HSE run on In4Al3Sb7 (Imm2), Cd substituting for In (site 2 of 2), 1 in 8 (remark: doubtful: it includes the strain energy of another functional's geometry) finished: energy of substitution = 0.8 eV
HSE run on Y2V2O7 (Fd-3m), point defect Mg_{V}, substituted fraction x = 1/8 (remark: doubtful: the run may have ended in a false, metastable or unconverged electronic or spin state) finished: energy of substitution = 2.9 eV
r²SCAN run on Pt2Zn3Sn2 (P63/mmc), point defect Ag_{Zn} (9-fold site), substituted fraction x = 1/18 finished: energy of substitution = 0.8 eV
rev-vdW-DF2 run on W3MoS7Se (Pm), point defect Br_{S} (site 6 of 7), substituted fraction x = 1/28 (remark: doubtful: it includes the strain energy of another functional's geometry) finished: energy of substitution = 2.1 eV